DFT results

Al$_{3}$V [I4/mmm], cleavage on the (100) plane, D0₂₂, cut across a 1.87 Å interlayer gap, an V-Al layer exposed on each side by r²SCAN → broken-bond density 51.9 per nm², longitudinal elastic constant normal to the plane 247 GPa